LiV2O4 (space group Fd-3m) / r²SCAN / D_calc 4.15 g cm⁻³ / E_hull (compound itself excluded from the hull) 7 meV atom⁻¹ / E_coh 5.80 eV atom⁻¹ / density of states at the Fermi level 0.15 per eV per atom
Pd₂CaSi (space group Pnma, no. 62) / r²SCAN / D_calc 6.61 g cm⁻³ / E_hull (compound itself excluded from the hull) -27 meV atom⁻¹ / E_coh 4.58 eV atom⁻¹ / density of states at the Fermi level 0.36 per eV per atom
Cr2GeS4 (space group P2/m) / r2SCAN+rVV10 / D_calc 3.96 g cm⁻³ / E_coh 4.18 eV atom⁻¹ / density of states at the Fermi level 0.044 per eV per atom
layered perovskite ZnK₂F₄ / PBE / D_calc 3.21 g cm⁻³ / E_hull (compound itself excluded from the hull) -6 meV atom⁻¹ / E_coh 3.67 eV atom⁻¹
SnFeSr₂O₆ (space group R3̄, no. 148) / r2SCAN+U / D_calc 5.96 g cm⁻³ / E_hull (compound itself excluded from the hull) 55 meV atom⁻¹ / density of states at the Fermi level 0.16 per eV per atom
SrFe3O5 (space group Cmcm) / r2SCAN+U / D_calc 5.48 g cm⁻³ / E_hull (compound itself excluded from the hull) 31 meV atom⁻¹
SeS (space group C2, no. 5) / r2SCAN+rVV10 / D_calc 3.52 g cm⁻³ / E_hull (compound itself excluded from the hull) 28 meV atom⁻¹ / E_coh 2.86 eV atom⁻¹ [measured: SeS (phase not stated): density = 3.056 g/cm³ (273 K)]
CrAgSi₂O₆ (space group C2/c, no. 15) / r²SCAN / D_calc 4.77 g cm⁻³ / E_hull (compound itself excluded from the hull) 70 meV atom⁻¹ / E_coh 5.68 eV atom⁻¹